crystal, symmetry, case, method, remark, surface energy [J/m2]
Lu2Ge2O7 (lutetium pyrogermanate), C2/m, "(110) surface plane, slab thickness = 5.4 Å", vdW-DF2, doubtful: it includes the strain energy of another functional's geometry, 1.07